{"formula": "MnNi₅", "sg": "C2/m, #12", "xc": "r2SCAN meta-GGA", "magnetic moment [μB per atom]": 1.18}
{"formula": "Sr₆LaMn(BO₃)₆", "sg": "P1̄, #2", "xc": "Boltzmann equation in r²SCAN+U", "remark": "without scattering by spins", "ratio of the best direction's lattice thermal conductivity to the worst's at 300 K by the Boltzmann equation in r2SCAN+U": 1.14, "lattice thermal conductivity in its worst direction at 300 K by the Boltzmann equation in r2SCAN+U [W/(m K)]": 1.21, "mean lattice thermal conductivity in r2SCAN+U at 300 K [W/(m K)]": 1.30}
{"formula": "SrCu₂Si₂", "sg": "I4/mmm, #139", "xc": "r2SCAN meta-GGA", "formation energy [eV per atom]": -0.38}
{"formula": "half-Heusler TiFeSb", "case": "gap: HSE06, wavelength: 365, period: 100, width: 30, height: 200", "xc": "Meep, on r²SCAN+rVV10", "wire-grid extinction ratio at 365 nm [dB]": 57.8, "wire-grid transmittance at 365 nm [%]": 54}
{"formula": "Al₆C₃N₂", "sg": "R3̄m, #166", "xc": "HSE06 hybrid DFT", "calculated band gap [eV]": 0.40}
{"formula": "double perovskite Ba₂NiWO₆", "case": "temperature: 300, mass of: Ba, mass: 40.0", "xc": "Boltzmann equation in the hybrid HSE06, with Ba's mass set to 40", "remark": "without scattering by spins", "mean lattice thermal conductivity at 300 K by the Boltzmann equation in HSE06, with one element's mass changed [W/(m K)]": 6.57, "lattice thermal conductivity in its best direction at 300 K by the Boltzmann equation in HSE06, with one element's mass changed [W/(m K)]": 6.57, "lattice thermal conductivity in its worst direction at 300 K by the Boltzmann equation in HSE06, with one element's mass changed [W/(m K)]": 6.57, "ratio of the best direction's lattice thermal conductivity to the worst's at 300 K by the Boltzmann equation in HSE06, with one element's mass changed": 1.00, "mean lattice thermal conductivity with one isotope of each element at 300 K by the Boltzmann equation in HSE06, with one element's mass changed [W/(m K)]": 6.63, "lattice thermal conductivity along a at 300 K by the Boltzmann equation in HSE06, with one element's mass changed [W/(m K)]": 6.57}
{"formula": "Pb₃GeO₅", "sg": "P2₁, #4", "xc": "r²SCAN+rVV10 with the gap of HSE06, with independent particles", "film's extinction coefficient k at 248 nm": 0.99, "film's refractive index n at 248 nm": 2.94}
{"formula": "Sr3Sc4O9", "sg": "R3", "xc": "G0W0 with spin-orbit coupling", "calculated band gap [eV]": 5.62}